1. fluorinated α-Al2O3 (0001) surface with an F coverage of 10.2 nm⁻², reaction Al* + 3 F* + 3 SiBr4(g) → Al vacancy + AlBr3(g) + 3 SiFBr3(g) at a top Al atom (originally bonded to 3 F and 3 O), surface: rebuilt, cell area: 1.37 nm²: RPBE//r2SCAN+rVV10 (remark: r2SCAN+rVV10 missed its lab check on which materials etch; the starting site has a lower form; the surface has many rebuilt forms, and lower ones may exist) overall ΔE per removed atom 2.07 eV
2. MgO (bulk) [Fm-3m], etch reaction MgO(s) + 2 CH3OH(g) → Mg(OCH3)2(g) + H2O(g): RPBE//r2SCAN+rVV10 (remark: only r2SCAN+rVV10 has a lab check's verdict) overall ΔE per removed atom 2.37 eV
3. bare amorphous HfO2, reaction Hf* + 4 Hhfac(g) → Hf vacancy holding 4 H + Hf(hfac)4(g) at a top Hf atom (originally bonded to 5 O), 1.19 nm² cell: HSE06-D3(BJ)//r2SCAN+rVV10 (remark: r2SCAN+rVV10 missed its lab check on which materials etch; one patch of a glass that a learned potential made) overall ΔE per removed atom -4.13 eV
4. NiCl2(10-14), reaction Ni* + 2 Cl* + CO(g) → Ni vacancy + NiCl2(CO)(g) at a top Ni atom (originally bonded to 5 Cl), 1.44 nm² cell: HSE06-D3(BJ)//r2SCAN+rVV10 (remark: not checked against measurements; another spin state is close in energy) overall ΔE per removed atom 2.73 eV
5. ZrF4 (bulk) [C2/c], etch reaction ZrF4(s) + THF(g) → ZrF4(THF)(g): HSE06-D3(BJ)//r2SCAN+rVV10 (remark: only r2SCAN+rVV10 has a lab check's verdict) overall ΔE per removed atom 1.36 eV
6. α-AlF3(11-20), reaction Al* + 3 F* + Ga(NMe2)3(g) → Al vacancy + AlF2(NMe2)(g) + GaF(NMe2)2(g) at a top Al atom (originally bonded to 5 F), 1.39 nm² cell: RPBE//r2SCAN+rVV10 (remark: r2SCAN+rVV10 missed its lab check on which materials etch) overall ΔE per removed atom 2.24 eV
7. β-ZrF4(100) bearing one additional ZrF4 unit, reaction Zr* + 4 F* + 4 HCl(g) → ZrCl4(g) + 4 HF(g) at the added Zr atom (originally bonded to 6 F), surface area of 1.54 nm² per cell: rev-vdW-DF2//r2SCAN+rVV10 (remark: r2SCAN+rVV10 missed its lab check on which materials etch) overall ΔE per removed atom 2.22 eV
8. CoCl2 (bulk) [R-3m], etch reaction CoCl2(s) + CH4(g) → CoCl(CH3)(g) + HCl(g): RPBE//r2SCAN+rVV10 (remark: only r2SCAN+rVV10 has a lab check's verdict) overall ΔE per removed atom 2.63 eV
9. CuCl2 (bulk) [C2/m], etch reaction CuCl2(s) + 2 HI(g) → CuI2(g) + 2 HCl(g): r2SCAN+rVV10 overall ΔE per removed atom 1.19 eV
10. LaF3(0001), reaction La* + 3 F* + SiH4(g) → La vacancy + LaHF2(g) + SiH3F(g) at a top La atom (originally bonded to 9 F), 1.33 nm² cell: HSE06-D3(BJ)//r2SCAN+rVV10 (remark: r2SCAN+rVV10 missed its lab check on which materials etch) overall ΔE per removed atom 7.20 eV
11. ZnO (bulk) [P63mc], etch reaction ZnO(s) + 2 HCl(g) + 2 THF(g) → ZnCl2(THF)2(g) + H2O(g): rev-vdW-DF2//r2SCAN+rVV10 (remark: only r2SCAN+rVV10 has a lab check's verdict) overall ΔE per removed atom -1.51 eV
12. ZnCl2 (bulk) [Pna21], etch reaction ZnCl2(s) + en(g) → ZnCl2(en)(g) (en = ethylenediamine): rev-vdW-DF2//r2SCAN+rVV10 (remark: only r2SCAN+rVV10 has a lab check's verdict) overall ΔE per removed atom -0.23 eV
13. GaF3(01-12) surface at its five-coordinated site, reaction Ga* + 3 F* + 3 Sn(acac)2(g) → Ga vacancy + Ga(acac)3(g) + 3 SnF(acac)(g) at a top Ga atom (originally bonded to 5 F), surface area of 2.01 nm² per cell: rev-vdW-DF2//r2SCAN+rVV10 (remark: r2SCAN+rVV10 missed its lab check on which materials etch) overall ΔE per removed atom 2.05 eV
14. ZnF2 surface with (110) orientation, reaction Zn* + 2 F* + 2 Hhfac(g) → Zn vacancy + Zn(hfac)2(g) + 2 HF(g) at a top Zn atom (originally bonded to 5 F), surface area of 1.65 nm² per cell: ωB97M-V//r2SCAN+rVV10 (remark: r2SCAN+rVV10 missed its lab check on which materials etch; a structure isn't fully relaxed) overall ΔE per removed atom 2.52 eV
15. Cu bulk crystal [Fm-3m], etch reaction Cu(s) + HCl(g) + 2 PMe3(g) → CuCl(PMe3)2(g) + 0.5 H2(g): r2SCAN+rVV10 overall ΔE per removed atom -1.14 eV
16. HfF4(100) with one added HfF4 unit, reaction Hf* + 4 F* + NH3(g) → HfF4(NH3)(g) at the added Hf atom (originally bonded to 6 F), 1.52 nm² cell: r2SCAN+rVV10 (remark: not checked against measurements) overall ΔE per removed atom 0.99 eV
17. CaF2 surface with (111) orientation, reaction Ca* + 2 F* + 2 Sn(acac)2(g) → Ca vacancy + Ca(acac)2(g) + 2 SnF(acac)(g) at a top Ca atom (originally bonded to 7 F), surface area of 1.52 nm² per cell: r2SCAN+rVV10 (remark: this method missed its lab check on which materials etch) overall ΔE per removed atom 4.93 eV
18. fluorinated beta-Ga2O3(010), 11.6 F/nm², reaction Ga* + 3 F* + 2 CH3OH(g) → Ga vacancy + GaF(OCH3)2(g) + 2 HF(g) at a top Ga atom (originally bonded to 3 F and 2 O), surface area of 1.37 nm² per cell: HSE06-D3(BJ)//r2SCAN+rVV10 (remark: r2SCAN+rVV10 missed its lab check on which materials etch; the surface is metastable, as it has a lower form) overall ΔE per removed atom 4.81 eV
19. fluorinated In2O3(111) surface of the bixbyite phase at a F coverage of 3.4 nm⁻², reaction In* + 3 F* + 3 SiCl4(g) → In vacancy + InCl3(g) + 3 SiFCl3(g) at a top In atom (originally bonded to 3 O and 3 F), surface area of 1.78 nm² per cell: ωB97M-V//r2SCAN+rVV10 (remark: r2SCAN+rVV10 missed its lab check on which materials etch) overall ΔE per removed atom 3.19 eV
20. MnCl2 (bulk) [R-3m], etch reaction MnCl2(s) + NH3(g) → MnCl2(NH3)(g): ωB97M-V//r2SCAN+rVV10 (remark: only r2SCAN+rVV10 has a lab check's verdict) overall ΔE per removed atom 1.37 eV
21. amorphous AlOF, reaction Al* + 3 F* + 3 CH3OH(g) → Al vacancy + Al(OCH3)3(g) + 3 HF(g) at a top Al atom (originally bonded to 4 F and 2 O), in a rebuilt form of the surface, 1.39 nm² cell: rev-vdW-DF2//r2SCAN+rVV10 (remark: r2SCAN+rVV10 missed its lab check on which materials etch; one site of one small amorphous model) overall ΔE per removed atom 6.15 eV
22. LiF (bulk) [Fm-3m], etch reaction LiF(s) + HI(g) → LiI(g) + HF(g): r2SCAN+rVV10 overall ΔE per removed atom 2.48 eV
23. LaCl3 surface with (10-10) orientation, reaction La* + 3 Cl* + NH3(g) → La vacancy + LaCl3(NH3)(g) at a top La atom (originally bonded to 8 Cl), surface area of 1.96 nm² per cell: rev-vdW-DF2//r2SCAN+rVV10 (remark: not checked against measurements) overall ΔE per removed atom 3.31 eV
24. MgCl2(10-14), reaction Mg* + 2 Cl* + 2 NH3(g) → Mg vacancy + MgCl2(NH3)2(g) at a top Mg atom (originally bonded to 5 Cl), 1.56 nm² cell: ωB97M-V//r2SCAN+rVV10 (remark: not checked against measurements) overall ΔE per removed atom 1.03 eV